Simulation summary

We ran DFT (r2SCAN) on Fe<sub>2</sub>Hf<sub>3</sub>Sc<sub>2</sub> [C2/m] and found that its bulk modulus B<sub>0</sub> is 95 GPa.

We ran DFT (r2SCAN) on ScMg2Pt9 [P4/mmm] and found that its bulk modulus B<sub>0</sub> is 210 GPa.